Compound & Symmetry & Functional & Shear modulus G [GPa] & Elastic modulus (E) [GPa] \\
\hline
Ga$_4$As$_2$O$_9$ & P321 & r2SCAN+rVV10 & 34 & 87 \\
CaNi$_4$B & P6/mmm & PBE & 61 & 159 \\
Tl$_2$SnSe$_2$ & P$\bar{3}$m1 & r2SCAN+rVV10 & 14.4 & 36.9 \\
HfTaMo$_4$ & F$\bar{4}$3m & PBE & 67 & 182 \\